formula & space group & case & method & remark & result \\
\hline
3C-SiC & F-43m & O on C's site, 3C polytype, charge +1, spin 1/2, about Td symmetry, nucleus: C with 4 Si at 1.88 to 1.89 Å, 4.66 Å from the atom with the most spin, mean of 12 alike & hybrid DFT (HSE06) & the cell is far too small for this state & isotropic HFCC for ¹³C 19.1 MHz; ¹³C anisotropic hyperfine parameter b (A∥ = a + 2b) 0.03 MHz; atomic spin population (Voronoi partitioning) 0.003 electrons; N$_s$↑ − N$_s$↓ in the atom's PAW sphere 0.003 electrons \\
cubic diamond (carbon) & - & substitutional aluminum, charge +1, spin 1, about C3v symmetry, nucleus: C with 4 C at 1.53 to 1.55 Å, 2.35 Å from the atom with the most spin, mean of 9 alike & hybrid DFT (HSE06) & probably depends on the cell's size & isotropic HFCC for ¹³C 5.91 MHz; ¹³C anisotropic hyperfine parameter b (A∥ = a + 2b) 2.51 MHz; atomic spin population (Voronoi partitioning) 0.035 electrons; N$_s$↑ − N$_s$↓ in the atom's PAW sphere 0.002 electrons; l = 1 component of the spin population in the atom's PAW sphere 0.025 electrons \\
wurtzite AlN & P63mc & C on Al's site, charge +2, spin 1/2, about Cs symmetry, nucleus: C with 3 N at 1.41 Å, part of the defect, 2.76 Å from the atom with the most spin & hybrid DFT (HSE06) & - & isotropic HFCC for ¹³C 2.28 MHz; ¹³C anisotropic hyperfine parameter b (A∥ = a + 2b) 0.51 MHz; atomic spin population (Voronoi partitioning) 0.004 electrons; l = 1 component of the spin population in the atom's PAW sphere -0.003 electrons \\
beta-Si3N4 & P63/m & C on Si's site next to C on Si's site, charge +1, spin 1/2, about Cs symmetry, nucleus: C with 4 N at 1.46 to 1.53 Å, part of the defect, 1.46 Å from the atom with the most spin & DD-PBE0 on HSE06 geometries & - & isotropic HFCC for ¹³C -30.8 MHz; ¹³C anisotropic hyperfine parameter b (A∥ = a + 2b) 2.06 MHz; atomic spin population (Voronoi partitioning) -0.011 electrons \\